Simulation summary

tetragonal Ga7RhCa2 (P-4m2) / DFT (r2SCAN) / formation energy per atom -0.5 eV atom⁻¹
monoclinic InY6P2Se3 (C2/m) / DFT (r2SCAN) / formation energy per atom -1.8 eV atom⁻¹
monoclinic IrEu2CaO6 (P2_1/c) / DFT (r2SCAN) / formation energy per atom -2.5 eV atom⁻¹
orthorhombic Ni8FeGe2 (Immm) / DFT (r2SCAN) / formation energy per atom -0.1 eV atom⁻¹
tetragonal FeMnTa2 (P4/mmm) / DFT (r2SCAN) / formation energy per atom -0.1 eV atom⁻¹
Ba4SI4 (C2/m) / r2SCAN+rVV10 / formation energy per atom -1.9 eV atom⁻¹
monoclinic C16H14O4 (Cc) / r2SCAN+rVV10 / formation energy per atom -0.2 eV atom⁻¹
cubic ZnPtPdSc (F-43m) / DFT (r2SCAN) / formation energy per atom -0.9 eV atom⁻¹
orthorhombic Pt3Sc2Si5 (Ibam) / DFT (r2SCAN) / formation energy per atom -0.9 eV atom⁻¹
tetragonal Mg6SrSi2 (P4/mmm) / DFT (r2SCAN) / formation energy per atom -0.2 eV atom⁻¹
orthorhombic Al9Ir3Ba2 (Cmcm) / DFT (r2SCAN) / formation energy per atom -0.6 eV atom⁻¹
YAgIn (P-62m) / DFT (r2SCAN) / formation energy per atom -0.5 eV atom⁻¹
tetragonal GaCrMn2 (P4/mmm) / DFT (r2SCAN) / formation energy per atom -0.1 eV atom⁻¹
Sn2MoF8 (P-1) / r2SCAN+U+rVV10 / formation energy per atom -2.6 eV atom⁻¹
tetragonal KBS2O8 (P4/ncc) / DFT (r2SCAN) / formation energy per atom -1.8 eV atom⁻¹
orthorhombic TiBa2Se3S (Immm) / r2SCAN+rVV10 / formation energy per atom -2.0 eV atom⁻¹